{"formula": "PtSn3S6Se2", "sg": "C2/m", "xc": "r²SCAN+rVV10", "remark": "doubtful", "m_e* [m0]": 0.56}
{"formula": "VCaRbI2Cl4", "sg": "C2", "case": "spins antiparallel between neighbouring (010) planes", "xc": "WC", "net spin moment [μ_B/atom]": 0.0}